At the r²SCAN level, tetragonal CoSc4 [I4_1/amd, tetragonal] shows a mean Bader charge (Sc) of 0.85 e and a mean Bader charge (Co) of -3.10 e.
At the r2SCAN+rVV10 level, CaAl2Te4 [P4/nbm] shows a mean Bader charge (Ca) of 1.52 e, a mean Bader charge (Al) of 1.99 e and a mean Bader charge (Te) of -1.38 e.
At the r2SCAN+rVV10 level, tetragonal Te2Yb [P4/nmm, tetragonal] shows a mean Bader charge (Yb) of 1.58 e and a mean Bader charge (Te) of -0.79 e.
According to r²SCAN, tetragonal AlTi3 [I4/mmm, tetragonal] has a mean Bader charge (Ti) of 0.42 e and a mean Bader charge (Al) of -1.25 e.
At the r²SCAN level, cubic AlH3V3 [Pm-3n, cubic] shows a mean Bader charge (V) of 0.74 e, a mean Bader charge (Al) of 0.08 e and a mean Bader charge (H) of -0.77 e.
At the r²SCAN level, tetragonal Ge4La2MgPt3 [P-4m2, tetragonal] shows a mean Bader charge (La) of 1.61 e, a mean Bader charge (Mg) of 1.56 e, a mean Bader charge (Pt) of -1.32 e and a mean Bader charge (Ge) of -0.21 e.
According to r2SCAN+rVV10, monoclinic AuPtSe4 [C2/m, monoclinic] has a mean Bader charge (Pt) of 0.15 e, a mean Bader charge (Au) of 0.11 e and a mean Bader charge (Se) of -0.06 e.
At the r²SCAN level, Cu12Sb4S13 [I-43m] shows a mean Bader charge (Cu) of 0.54 e, a mean Bader charge (Sb) of 1.11 e and a mean Bader charge (S) of -0.84 e.